r²SCAN+rVV10 run on α-cristobalite SiO2(101) with 4.9 single silanols per nm², after adsorbing 0.6 HCl per nm², 1.63 nm² cell (remark: from a provisional projection) finished: average H–O ICOHP of added H bonded to 1 O = -9.12 eV, average H–O ICOBI of added H atoms coordinated to 1 O = 0.82
r²SCAN+rVV10 run on HCl/hydroxylated m-ZrO₂(1̄11), θ(HCl) = 6.0 nm⁻², bridging OH before adsorption 4.5 nm⁻², surface area of 1.33 nm² per cell (remark: a rebuilt layer, which a real surface needn't reach; from a provisional projection) finished: average H–O ICOHP of added H bonded to 1 O = -8.99 eV, average H–O ICOBI of added H atoms coordinated to 1 O = 0.73
r²SCAN+rVV10 run on initially clean anatase TiO₂(101) after adsorption of 3.4 HF/nm², surface area of 1.16 nm² per cell (remark: a rebuilt layer, which a real surface needn't reach; from a provisional projection) finished: average H–O ICOHP of added H bonded to 1 O = -9.26 eV, average H–O ICOBI of added H atoms coordinated to 1 O = 0.77
r²SCAN+rVV10 run on reconstructed fluorinated β-Ga₂O₃(010) with terminal and bridging F after adsorption of 2.9 HF/nm², surface area of 1.37 nm² per cell (remark: a rebuilt layer, which a real surface needn't reach; from a provisional projection) finished: average H–O ICOHP of added H bonded to 1 O = -8.67 eV, average H–O ICOBI of added H atoms coordinated to 1 O = 0.70
r²SCAN+rVV10 run on initially bare wurtzite ZnO(10-10), after adsorbing 3.0 HF per nm², 1.34 nm² cell (remark: from a provisional projection) finished: average H–O ICOHP of added H bonded to 1 O = -8.90 eV, average H–O ICOBI of added H atoms coordinated to 1 O = 0.67
r²SCAN+rVV10 run on bixbyite-type Y₂O₃(111) with 9.3 HCl per nm² adsorbed on the clean surface, surface area of 1.94 nm² per cell (remark: a rebuilt layer, which a real surface needn't reach; from a provisional projection) finished: average H–O ICOHP of added H bonded to 1 O = -9.15 eV, average H–O ICOBI of added H atoms coordinated to 1 O = 0.75
r²SCAN+rVV10 run on initially bare a-InGaZnO₄ with 6.0 HBr adsorbed per nm², surface area of 1.16 nm² per cell (remark: a rebuilt layer, which a real surface needn't reach; from a provisional projection; one patch of a glass that a learned potential made) finished: average H–O ICOHP of added H bonded to 1 O = -9.06 eV, average H–O ICOBI of added H atoms coordinated to 1 O = 0.74